{"formula": "Mn2Co2CuSb2", "sg": "P-4m2", "xc": "r2SCAN", "density [g/cm³]": 8.10, "energy above competing phases [meV/atom]": 79, "cohesive energy [eV/atom]": 3.64, "states at Fermi level [per eV per atom]": 0.36}